Simulation summary

Formula	Space group	Theory	Remark	Total magnetic moment per atom [μB per atom]
Zn2Ta2O7	C2/m	r²SCAN	-	0.00
Tm3As2S	Immm	r²SCAN	4f moments left out	0.00
GdNi2Hg	Pmma	r²SCAN	the magnetic order is undecided	0.00
TmTaO4	P2/c	r²SCAN	4f moments left out	0.00
GaCr(BO3)2	R-3	r²SCAN	-	0.30
Ti3AlO	Cmcm	r²SCAN	-	0.00
trirutile MgSb2O6	-	HSE06	-	0.00
HfPtGe	Pnma	r²SCAN	-	0.00
Ag4TeS5	P1	r2SCAN+rVV10	-	0.00
Sr3Ir2O9	R-3c	HSE06	-	0.00
YCoB4	Pbam	r²SCAN	-	0.00
DyNiRh	Imma	r²SCAN	4f moments left out	0.00
In4Sb3As	I-42m	HSEsol	-	0.00
BiSc3(BO3)4	R32	r2SCAN+rVV10	-	0.00
Ba4CaCu2Cr4F28	C2	r2SCAN+U	the magnetic order is undecided	0.21
PaMnSi	Pnma	r²SCAN	-	0.00